DFT results

With HSE06 hybrid DFT, we obtain for PtIn2Cl6 in Fm-3m a calculated bandgap energy of 1.73 eV.